Task: estimate the HSE06@PBE result for InGaS2 (P3m1, No. 156) (fixed InGaSe2 cell).
Answer: calculated lowest direct bandgap 1.299 eV

Task: estimate the GGA-PBEsol result for Ga5BP6 (Cm, No. 8).
Answer: formation energy -0.3 eV/atom